DFT results

Calculations on PbGe4O9 [C2] with r2SCAN shifted to the HSE06 gap yield a photon energy at which the direct absorption coefficient reaches 1 μm⁻¹ of 5.41 eV, a calculated blueshift of the absorption onset from the bandgap of 0.10 eV, a photon energy at which the direct absorption coefficient reaches 10 μm⁻¹ of 5.54 eV, a direct contribution to the absorption coefficient at 589 nm of 0.00 per μm and an ideal solar cell efficiency η (thickness L = 0.5 μm, direct absorption) of 0.0 %.
Calculations on K5Li2NdF10 [Pnma] with r2SCAN shifted to the HSE06 gap (remark: 4f levels left out) yield a photon energy at which the direct absorption coefficient reaches 1 μm⁻¹ of 8.97 eV, a calculated blueshift of the absorption onset from the bandgap of 0.14 eV, a photon energy at which the direct absorption coefficient reaches 10 μm⁻¹ of 9.68 eV, a direct contribution to the absorption coefficient at 589 nm of 0.00 per μm and an ideal solar cell efficiency η (thickness L = 0.5 μm, direct absorption) of 0.0 %.
Calculations on NaLiTiN2 [C2/m] with r2SCAN shifted to the HSE06 gap yield a photon energy at which the direct absorption coefficient reaches 1 μm⁻¹ of 3.32 eV, a calculated blueshift of the absorption onset from the bandgap of 0.30 eV, a photon energy at which the direct absorption coefficient reaches 10 μm⁻¹ of 3.41 eV, a direct contribution to the absorption coefficient at 589 nm of 0.00 per μm and an ideal solar cell efficiency η (thickness L = 0.5 μm, direct absorption) of 2.0 %.
Calculations on Na2PtO3 [Fddd] with r2SCAN shifted to the HSE06 gap yield a photon energy at which the direct absorption coefficient reaches 1 μm⁻¹ of 3.37 eV, a calculated blueshift of the absorption onset from the bandgap of 0.09 eV, a photon energy at which the direct absorption coefficient reaches 10 μm⁻¹ of 3.60 eV, a direct contribution to the absorption coefficient at 589 nm of 0.00 per μm and an ideal solar cell efficiency η (thickness L = 0.5 μm, direct absorption) of 1.8 %.
With r2SCAN shifted to the HSE06 gap, we obtain for Bi3O4Cl [C2/c] a photon energy at which the direct absorption coefficient reaches 1 μm⁻¹ of 3.73 eV, a calculated blueshift of the absorption onset from the bandgap of 0.12 eV, a photon energy at which the direct absorption coefficient reaches 10 μm⁻¹ of 4.50 eV, a direct contribution to the absorption coefficient at 589 nm of 0.00 per μm and an ideal solar cell efficiency η (thickness L = 0.5 μm, direct absorption) of 0.5 %.
With r2SCAN+rVV10 shifted to the HSE06 gap, we obtain for C14H28N2O8 [P-1] a photon energy at which the direct absorption coefficient reaches 1 μm⁻¹ of 7.26 eV, a calculated blueshift of the absorption onset from the bandgap of 0.72 eV, a photon energy at which the direct absorption coefficient reaches 10 μm⁻¹ of 7.58 eV, a direct contribution to the absorption coefficient at 589 nm of 0.00 per μm and an ideal solar cell efficiency η (thickness L = 0.5 μm, direct absorption) of 0.0 %.
Calculations on Li2Ni(CO3)2 [P21/c] with r2SCAN+U shifted to the HSE06 gap yield a photon energy at which the direct absorption coefficient reaches 1 μm⁻¹ of 6.00 eV, a calculated blueshift of the absorption onset from the bandgap of 0.72 eV, a photon energy at which the direct absorption coefficient reaches 10 μm⁻¹ of 6.12 eV, a direct contribution to the absorption coefficient at 589 nm of 0.00 per μm and an ideal solar cell efficiency η (thickness L = 0.5 μm, direct absorption) of 0.0 %.
Calculations on Na2Si3O7 [P21/c] with r2SCAN shifted to the HSE06 gap yield a photon energy at which the direct absorption coefficient reaches 1 μm⁻¹ of 6.32 eV, a calculated blueshift of the absorption onset from the bandgap of 0.18 eV, a photon energy at which the direct absorption coefficient reaches 10 μm⁻¹ of 8.08 eV, a direct contribution to the absorption coefficient at 589 nm of 0.00 per μm and an ideal solar cell efficiency η (thickness L = 0.5 μm, direct absorption) of 0.0 %.